Computed values

Compound	Space group	System	Functional	Remark	Result
reaction Rh(CH2CHCHCH2)(Cp)* → Rh(CH2CHCHCH)(Cp)* + H* on Rh(111) precovered with 1.9 (Cp) per nm²	-	1.57 nm² surface supercell	RPBE//rev-vdW-DF2	-	ETS − E(gas-phase reactant) 2.18 eV
zinc-blende AlAs	F-43m	vacancy of Al next to interstitial H, in its lowest form at each charge	HSE	not checked against measurements	lowest principal value of the elastic dipole tensor for q = -1, EF = E_VBM (positive = expansive) -4.2 eV; intermediate principal value of the elastic dipole tensor (positive = expansive) for charge state -1, Fermi level at the VBM -0.8 eV; elastic dipole tensor, max. principal value (q = -1, EF at VBM, > 0 for expansion) 0.7 eV
anatase TiO2	-	substitutional N on the O site, total magnetic moment 1 μB for q = +4 and 2 μB for q = +3, metastable configuration at q = +4	r²SCAN	it has rearranged away from the named sites; one charge is never the lowest (negative U); one vibration describes it poorly; from an extrapolated curve; such values missed their lab check	dimensionless Huang–Rhys coupling constant S for the defect relaxing in charge state +4 from its charge +3 geometry 21; dimensionless Huang–Rhys coupling constant S for the defect relaxing in charge state +3 from its charge +4 geometry 80
a-In-Zn-O (cation ratio In:Zn = 1:2)	-	Zn atom (bonded to 4 O at 1.97 to 2.08 Å), defect-free quenched configuration #4	r²SCAN	such values missed their lab check; a learned potential made the glass	⁶⁷Zn NQCC (C_Q) -18.1 MHz; quadrupolar asymmetry parameter ηQ 0.69
TaN	Fm-3m	free-standing 1.32 nm thick (100) film, 6 atomic layers, 300 K, current along [001]	PBEsol on rescaled r2SCAN geometries	not checked against measurements	ballistic-limit G/W 17.0 G₀/nm; ballistic conductance per unit area 1.00 ×10¹⁵ S/m²; bulk-normalized ballistic conductance per area 0.668; CRTA conductivity divided by the bulk value at identical τ 0.520
a-Ga-Zn-O (cation ratio Ga:Zn = 1:1)	-	O atom (of a hydroxyl; neighbours Ga at 1.87 Å (which has 4 O), Zn at 2.00 Å (4 O); H at 0.966 Å; 0.97 Å from the defect) at interstitial H (charge +1; as a hydroxyl; nearest metals Ga at 2.4 Å, Zn at 2.6 Å, Ga at 3.2 Å, Zn at 3.4 Å and Zn at 3.6 Å), 1 eV broadening, energies calibrated against the measured ZnO peak	r2SCAN with half a core hole	such values missed their lab check; a learned potential made the glass; includes a lasting rearrangement of the glass	O K-edge XANES onset energy at σ = 0.25 Mb 534.49 eV; intensity-weighted mean energy of the O K-edge absorption (528–548 eV) 540.05 eV; O K-edge NEXAFS peak position (1st of 3) 536.8 eV; O K-edge NEXAFS peak energy (2nd peak out of 3) 538.5 eV; O K-edge absorption peak energy (3rd of 3 peaks) 546.7 eV
hexagonal GaN	-	Ga-site vacancy next to substitutional Be on the Ga site, global-minimum configuration found for each charge state	HSE	the pair may not be bound; not checked against measurements	relaxation volume in charge state -3 with the Fermi level at the valence band maximum -2.1 Å³; relaxation volume for q = -3, EF at the CBM -20.4 Å³; slope of defect formation energy vs. (001) biaxial tensile strain, charge state -3, Fermi level at VBM 94 meV/%; dE_f/dε for uniaxial stress ∥ [100] (ε > 0 in tension, q = -3, EF = E_VBM, min. over orientations) 20 meV/%; maximum strain derivative of the defect formation energy over orientations, uniaxial tension along [100], charge state -3, Fermi level at the VBM 45 meV/%
HfZrO4	Pc	Sr on Hf's site, net spin 0 μB at charge 0 and 1 μB at charge -1	HSE	one charge is never the lowest (negative U)	generalised configuration coordinate offset ΔQ between the 0 and -1 charge states 6.85 amu^½ Å; largest atomic displacement between the 0 and -1 charge states 0.48 Å
amorphous mixed oxide of indium, gallium and zinc in the atomic proportions 2:1:2	-	O atom (bonded to 3 In and 1 Zn at 2.01 to 2.28 Å), defect-free quenched configuration #6	r²SCAN	such values missed their lab check; a learned potential made the glass	NQCC C_Q for ¹⁷O 2.53 MHz; quadrupolar asymmetry parameter ηQ 0.59
gas-phase reaction Mo(N(CH3)2)4 + cyclo[OSiH2OSiH2] → Mo(OSiH2OSiH2N(CH3)2)(N(CH3)2)3	-	second reactant: a molecular model of a siloxane ring of two Si; surface modeled: silica	ωB97X-D3(BJ)	-	S(TS) − ΣS(isolated starting reactants) at 298 K and 1 bar for step 2 of 2 on the singlet path -203.1 J/(mol K); ΔZPE‡ relative to separated reactants (singlet path, step 2 of 2) 14.8 kJ/mol
O vacancy near the interface of amorphous HfO2 on monolayer MoS2	-	4.3 Å from interface 2 in a-HfO2, coordinated by 4 Hf	HSE06+D3(BJ)	one site in one model	total spin magnetization in charge state +2 0.00 μB; d_min(Hf–Hf) across the vacancy, q = +2 3.42 Å
zincite (ZnO)	-	Zn-site vacancy next to substitutional Cu on the Zn site, total magnetic moment 3 μB for q = 0 and 2 μB for q = -1	r²SCAN	such barriers missed their lab check, and real ones can be far lower	electron capture barrier Eb (classical, CCD, initial charge state q = 0) 0.54 eV; non-radiative electron-capture barrier by Marcus theory, starting from charge state 0 0.61 eV; height of the crossing point above the initial-state minimum in the configuration coordinate diagram, hole capture at q = -1 0.00 eV; hole capture barrier from Marcus theory (initial charge state -1) 0.00 eV
amorphous InGaZnO4	-	O atom (bonded to 1 In, 2 Ga and 1 Zn; 2.65 Å from the defect) at an O vacancy holding one H (charge -1; as H on metal; the missing O was bonded to 2 In and 1 Zn; nearest metals In at 1.8 Å, In at 1.9 Å, Zn at 2.2 Å, Ga at 2.8 Å and Ga at 3.0 Å)	r²SCAN	not checked against measurements; a learned potential made the glass; the structure isn't a minimum in HSE06; it may ionize in a larger cell; metals trap two of the electrons, and in HSE06 such forms are almost never as stable as charge +1; without the cell's charged background, about 0.2 eV higher per unit of positive charge; with the core hole its sign may differ	O 1s binding energy shift in the initial-state approximation, relative to the O mean in the pristine film 0.04 eV; initial-state contribution to the O 1s binding energy shift, referenced to the same atom with no defect present -0.23 eV
In atom dissolved interstitially in amorphous Ru80P20	-	starting positions at the largest voids, after relaxation, mean over sites	r²SCAN	a learned potential made the glass	QB(In) at the TS of the lowest-Ea hop 0.68 e; atomic volume of In from Bader analysis, saddle point of the easiest hop 15.0 Å³; m_In at the transition state (TS) of the lowest-barrier hop 0 μB; minimum In–neighbour separation at the saddle point of the most facile hop 2.57 Å
Ru atom dissolved interstitially in amorphous Si4O5N2	-	q = 0 e, averaged over the simulation cells	r²SCAN	a learned potential made the glass; charge or spin leaves the guest in some cells	Bader charge of Ru at the migration saddle point 0.47 e; host strain energy at the saddle point of the hop 1.66 eV
alpha-Al2O3	R-3c	substitutional N on the O site next to substitutional Cl on the O site, global-minimum configuration found for each charge state	DD-r2SCAN	not checked against measurements	trap level Et − Ev (+2/+1) 1.89 eV; pressure dependence of the (+2/+1) level above EV, d(ET − EV)/dP -4 meV/GPa; shift per unit pressure of the (+2/+1) trap depth measured from the conduction band edge, EC − ET 54 meV/GPa
a-In-Ga-O (cation ratio In:Ga = 1:2)	-	O atom (bonded to 2 Ga; 1.65 Å from the defect) at interstitial H (charge +1; as a hydroxyl; nearest metals Ga at 2.4 Å, In at 2.8 Å, Ga at 2.8 Å, In at 3.0 Å and Ga at 3.1 Å)	HSE06 on r2SCAN geometries	such values missed their lab check; a learned potential made the glass	NQCC C_Q for ¹⁷O 5.29 MHz
beta-Ga2O3	C2/m	substitutional Re on the Ga site, 4-fold O-coordinated Ga site, mean distance 1.84 Å, total magnetic moment 0 μB for q = +4 and 1 μB for q = +3, metastable configuration for q = +3	HSE	such energies were too low in their lab check	Eem^vert (e⁻ capture, initial q = +4) 1.55 eV
the second intermediate in the aqueous cleavage of the Si-N bond of SiF3-NHSiH3 (a cluster model of silicon nitride) by water	-	4 further explicit waters, in pure water, associative path; at this point: adduct	ωB97M-V/SMD//B3LYP-D4	-	Si(central)–N(leaving) Wiberg index 0.73; IAO partial charge of the central Si 1.96 e; intrinsic atomic orbital (IAO) charge of the departing nitrogen -1.18 e; Wiberg index of the Si–O bond just formed 0.68
gallium arsenide GaAs	F-43m	Li interstitial at the As core of the perfect 60° dislocation, Burgers vector 1/2⟨110⟩, line along ⟨110⟩, glide plane (111), core structure: glide set, with a 5/7 ring and a single period, one defect per 16.0 Å of line	HSE06 on r2SCAN geometries	not checked against measurements	most stable charge state at the dislocation core with the Fermi level at mid-gap 1 e; ground-state charge of the defect in bulk material away from the dislocation, EF at the middle of the band gap 1 e
molybdenum silicide MoSi2	I4/mmm	random substitution of silicon by molybdenum, starting from ferromagnetic order, with defects on 9% of silicon positions, or 5.8 out of 100 sites in the crystal	GGA-PBEsol	relaxed without spin	smallest nearest-neighbour separation between molybdenum atoms 2.37 Å; d_min(Mo–Si) 2.40 Å; smallest nearest-neighbour separation between silicon atoms 2.42 Å
the reaction HCOOH* → HCO* + OH* on Mo(321) precovered with 3.0 (CH3)3CN per nm²	-	1.67 nm² cell	rev-vdW-DF2	not checked against measurements; the layer rearranges into a lower form than its reference; the layer has a lower arrangement that the search missed; the search may have missed a lower arrangement of the layer	reaction energy relative to isolated adsorbed species, without coadsorbate interactions -1.84 eV
atomic S on the Al-terminated γ-TiAl(110) surface	-	indices of the four-atom cell, 1.5 S atoms/nm², most stable site	BEEF-vdW on rescaled rev-vdW-DF2 geometries	the same calculation in rev-vdW-DF2 missed its lab check on pure metals	S adsorption energy E_ads referenced to gas-phase H2S minus H2 (negative values are exothermic) -2.12 eV
amorphous mixed oxide of indium, gallium and zinc in the atomic proportions 2:3:1	-	O atom (bonded to 2 In and 1 Ga at 1.81 to 2.15 Å), defect-free quenched configuration #8	r²SCAN	such values missed their lab check; a learned potential made the glass	NQCC C_Q for ¹⁷O 5.27 MHz; quadrupolar asymmetry parameter ηQ 0.58